Simulation summary

Compound, Symmetry, Functional, Energy relative to the Pmn21 order [meV/atom]
GeSiO4, No. 10, SevenNet-l3i5 (machine-learned potential), -12.01
Ga3PAs2, No. 25, PET-OMAD-S (machine-learned potential), 0.420